Within HSE06, the (100) surface of CsCu2Cl2I in P21/m (14.1 Å film) is found to have an electron affinity (EA) of 1.93 eV.

Within r2SCAN, the (110) surface of TiTaFeCo in F-43m (6.3 Å film) (remark: doubtful) is found to have a work function Φ of 4.39 eV.

Within r2SCAN, a cubic AsCs2F6Rb(110) slab in Fm-3m, cubic (6.6 Å slab) is found to have an electron affinity (EA) of 0.61 eV.

Within r2SCAN+SOC, a neutral vacancy on the Zn sublattice (V_{Zn}) (site 2 of 4) in monoclinic ordered Sr0.25Ca0.75Zn2 in Cm, monoclinic (36-atom host supercell) is found to have a DOS within ~0.4 eV of EF of 0.513 states/eV per atom.

orthorhombic ordered PbS0.75Te0.25 in Fmmm, orthorhombic was studied in HSE06 (remark: doubtful: the cell's symmetry or starting geometry may have kept it from a lower structure), where its calculated band-gap energy equals 0.66 eV.

Within r2SCAN, Pd substituting for Ir in Cs2KIrBr6 in Fm-3m (1 in 4) is found to have a total magnetic moment per cell of 1 μB and a maximum local spin moment of 0.555 μB.

Within r2SCAN+rVV10, a 2D slab of tetragonal OPoTh in P4/nmm, tetragonal (2-layer-thick film) is found to have an electron affinity (EA) of 4.32 eV.

rhombohedral BiCaO3 in R3, rhombohedral was studied in LDA (remark: doubtful: it includes the strain energy of another functional's geometry), where its formation energy equals -2.18 eV atom⁻¹.

Within rMS-RPBEl, tetragonal ordered Ga2P0.5Sb0.5Bi in P-42m, tetragonal is found to have a calculated band-gap energy of 0.00 eV.

Within optPBE-vdW, tetragonal Pd8Sn in I4/mmm, tetragonal is found to have a formation energy of -0.23 eV atom⁻¹.

Within HSE06, a neutral Rh vacancy in AgRhF5 in C2/c (28-atom cell) is found to have a DOS within ~0.4 eV of EF of 0.083 states/eV per atom, a spin polarisation near the Fermi level of -97.80 %, a total magnetic moment per cell of 3 μB and a maximum local spin moment of 0.626 μB.

Within r2SCAN, an orthorhombic Hg2S3Zn(100) slab in Cmc21, orthorhombic (6.0 Å slab) is found to have a γ_surf of 0.27 J/m^2.

A Li substitutional on Be (Li_{Be}) in trigonal ordered Rb1.5Na0.5BeF4 in P-3m1, trigonal (doped with 25% lithium) was studied in B3LYP, where its calculated width of the largest electronic gap close to EF equals 7.620 eV, its calculated E_LUMO − E_HOMO equals 0.821 eV, its total magnetic moment per cell equals 1 μB and its maximum local spin moment equals 0.315 μB.

Within r2SCAN+D3(BJ)-ATM, tetragonal Cs2F4V in I4/mmm, tetragonal (remark: not the ground state; doubtful: it includes the strain energy of another functional's geometry) is found to have a formation energy of -3.05 eV atom⁻¹.

Within EAM (force field), Co2PtNi2 in R-3m is found to have a c44 of 57.85 GPa, a Voigt-Reuss-Hill Poisson ratio ν_VRH of 0.343, an isotropic aggregate VP of 4.621 km s⁻¹, a transverse sound velocity vt of the polycrystalline aggregate of 2.259 km s⁻¹ and a Debye temperature (elastic) of 331.6 K.

Ti substituting for Mo in MoNi2Al in P4/mmm (1 in 8) was studied in r2SCAN, where its DOS within ~0.4 eV of EF equals 0.750 states/eV per atom.